{"formula": "C", "sg": "Fd-3m", "case": "Be on C's site next to Ge on C's site", "xc": "HSE06", "E_b (energy released on pairing) for p-type limit, E_F = E_v [eV]": 3.22, "E_b (energy released on pairing) for E_F = E_v + E_g/2 [eV]": 1.31, "E_b (energy released on pairing) for n-type limit, E_F = E_c [eV]": -1.30, "E_b (energy released on pairing) for neutral pair from neutral constituents [eV]": 3.31}
{"formula": "β-Ga2O3", "sg": "C2/m", "case": "Al on Ga's site next to Be on Ga's site", "xc": "PBE0", "E_b (energy released on pairing) for Al_Ga^{0} + Be_Ga^{+} ⇌ (Al_Ga–Be_Ga)^{+} [eV]": 0.01, "E_b (energy released on pairing) for Al_Ga^{0} + Be_Ga^{0} ⇌ (Al_Ga–Be_Ga)^{0} [eV]": -0.01, "E_b (energy released on pairing) for Al_Ga^{0} + Be_Ga^{-} ⇌ (Al_Ga–Be_Ga)^{-} [eV]": -0.02}
{"formula": "bixbyite indium oxide", "sg": "Ia-3", "case": "zinc dopant on an indium site neighboring an indium-site vacancy", "xc": "PBE0", "remark": "Zn_In–v_In(-4) may not be converged", "E_b (energy released on pairing) for Zn_In^{-} + v_In^{3-} ⇌ (Zn_In–v_In)^{4-} [eV]": -0.94}
{"formula": "Si (silicon)", "case": "substitutional gold neighboring a vanadium interstitial", "xc": "r²SCAN", "E_b (energy released on pairing) for Au_Si^{0} + V_i^{2+} ⇌ (Au_Si–V_i)^{2+} [eV]": 1.03, "E_b (energy released on pairing) for Au_Si^{0} + V_i^{+} ⇌ (Au_Si–V_i)^{+} [eV]": 1.36, "E_b (energy released on pairing) for Au_Si^{-} + V_i^{+} ⇌ (Au_Si–V_i)^{0} [eV]": 1.75, "E_b (energy released on pairing) for Au_Si^{-} + V_i^{0} ⇌ (Au_Si–V_i)^{-} [eV]": 1.72}
{"formula": "HfZrO4 (HZO)", "sg": "Pc", "case": "carbon dopant on an oxygen site neighboring a lanthanum dopant on a zirconium site, an ordered alloy", "xc": "r²SCAN", "remark": "the host may rearrange around C_O–La_Zr(+3); the host may rearrange around C_O(+4)", "E_b (energy released on pairing) for C_O^{4+} + La_Zr^{-} ⇌ (C_O–La_Zr)^{3+} [eV]": 0.94}
{"formula": "InGaZnO4", "sg": "P2/m", "case": "vacancy of Ga next to a vacancy of O, an ordered alloy", "xc": "HSE06", "remark": "the host may rearrange around v_Ga(0); v_Ga can rearrange into a lower defect", "E_b (energy released on pairing) for E_F = E_v + E_g/2 [eV]": 2.64, "E_b (energy released on pairing) for neutral pair from neutral constituents [eV]": 4.33}
{"formula": "monoclinic ZrO2", "sg": "P21/c", "case": "La on Zr's site next to Ta on Zr's site", "xc": "PBE0", "E_b (energy released on pairing) for La_Zr^{0} + Ta_Zr^{+} ⇌ (La_Zr–Ta_Zr)^{+} [eV]": 0.13, "E_b (energy released on pairing) for La_Zr^{-} + Ta_Zr^{+} ⇌ (La_Zr–Ta_Zr)^{0} [eV]": 0.29, "E_b (energy released on pairing) for La_Zr^{-} + Ta_Zr^{0} ⇌ (La_Zr–Ta_Zr)^{-} [eV]": 0.13}
{"formula": "HfSiO4", "sg": "I41/amd", "case": "vacancy of O next to a vacancy of Si", "xc": "HSE06", "remark": "the host may rearrange around v_O–v_Si(-4); v_O–v_Si(-4) may not be converged; v_O–v_Si can rearrange into a lower defect; some electrons of v_O(-3) may be the host's own; v_Si(-4) may not be converged; v_Si can rearrange into a lower defect", "E_b (energy released on pairing) for n-type limit, E_F = E_c [eV]": -2.77}
{"formula": "monoclinic HfO2", "sg": "P21/c", "case": "Al on Hf's site next to Sc on Hf's site", "xc": "r²SCAN", "E_b (energy released on pairing) for Al_Hf^{-} + Sc_Hf^{-} ⇌ (Al_Hf–Sc_Hf)^{2-} [eV]": -0.10}
{"formula": "alpha-Al2O3", "sg": "R-3c", "case": "Ga on Al's site next to interstitial O", "xc": "PBE0", "remark": "the host may rearrange around Ga_Al–O_i(+2)", "E_b (energy released on pairing) for Ga_Al^{+} + O_i^{+} ⇌ (Ga_Al–O_i)^{2+} [eV]": 0.15}
{"formula": "GaN (gallium nitride)", "case": "oxygen dopant on a nitrogen site neighboring a sulfur dopant on a nitrogen site", "xc": "HSE06", "E_b (energy released on pairing) for O_N^{+} + S_N^{+} ⇌ (O_N–S_N)^{2+} [eV]": -0.43, "E_b (energy released on pairing) for O_N^{+} + S_N^{+} + 2 e⁻ ⇌ (O_N–S_N)^{0} [eV]": -0.24}
{"formula": "anatase (titanium dioxide)", "case": "nitrogen dopant on an oxygen site neighboring a nitrogen dopant on an oxygen site", "xc": "HSE06", "remark": "a level of N_O–N_O may be missing", "E_b (energy released on pairing) for N_O^{-} + N_O^{5+} ⇌ (N_O–N_O)^{4+} [eV]": 4.12, "E_b (energy released on pairing) for N_O^{-} + N_O^{-} ⇌ (N_O–N_O)^{2-} [eV]": -0.07}
{"formula": "rhombohedral perovskite lanthanum aluminate", "case": "strontium dopant on a lanthanum site neighboring an aluminum-site vacancy", "xc": "HSE06", "remark": "the host may rearrange around Sr_La–v_Al(0)", "E_b (energy released on pairing) for neutral pair from neutral constituents [eV]": 1.49}
{"formula": "3C-SiC", "sg": "F-43m", "case": "P on Si's site next to interstitial H", "xc": "r²SCAN", "E_b (energy released on pairing) for P_Si^{+} + H_i^{+} ⇌ (P_Si–H_i)^{2+} [eV]": -0.36, "E_b (energy released on pairing) for P_Si^{+} + H_i^{-} ⇌ (P_Si–H_i)^{0} [eV]": 0.40}
{"formula": "AlN (aluminum nitride)", "case": "oxygen dopant on a nitrogen site neighboring a nitrogen self-interstitial", "xc": "r²SCAN", "remark": "O_N–N_i(+3) is lower with its parts further apart; the host may rearrange around O_N–N_i(+3)", "E_b (energy released on pairing) for O_N^{+} + N_i^{2+} ⇌ (O_N–N_i)^{3+} [eV]": -1.77}
{"formula": "tetragonal germanium dioxide", "case": "hydrogen interstitial neighboring a hydrogen interstitial", "xc": "HSE06", "E_b (energy released on pairing) for p-type limit, E_F = E_v [eV]": -0.26, "E_b (energy released on pairing) for E_F = E_v + E_g/2 [eV]": -0.26, "E_b (energy released on pairing) for n-type limit, E_F = E_c [eV]": -0.26, "E_b (energy released on pairing) for neutral pair from neutral constituents [eV]": -0.26}
{"formula": "cubic scandium oxide", "sg": "Ia-3", "case": "magnesium dopant on a scandium site neighboring a scandium-site vacancy", "xc": "PBE0", "remark": "Mg_Sc–v_Sc(+1) can rearrange into a lower defect; the host may rearrange around Mg_Sc–v_Sc(+1); the host may rearrange around v_Sc(+1)", "E_b (energy released on pairing) for Mg_Sc^{0} + v_Sc^{+} ⇌ (Mg_Sc–v_Sc)^{+} [eV]": 0.97}
{"formula": "quartz (silica)", "sg": "P3_221", "case": "carbon dopant on a silicon site neighboring a silicon-site vacancy", "xc": "r²SCAN", "remark": "C_Si–v_Si(-2) has rearranged away from the named sites; the host may rearrange around C_Si–v_Si(-2); C_Si–v_Si(-2) may not be converged; C_Si–v_Si can rearrange into a lower defect; the host may rearrange around v_Si(-2)", "E_b (energy released on pairing) for C_Si^{0} + v_Si^{2-} ⇌ (C_Si–v_Si)^{2-} [eV]": 1.33}
{"formula": "cubic Y2O3", "sg": "Ia-3", "case": "Al on Y's site next to Ge on Y's site", "xc": "HSE06", "remark": "some electrons of Al_Y–Ge_Y(-3) may be the host's own; some electrons of Ge_Y(-3) may be the host's own", "E_b (energy released on pairing) for Al_Y^{0} + Ge_Y^{3-} ⇌ (Al_Y–Ge_Y)^{3-} [eV]": 0.53}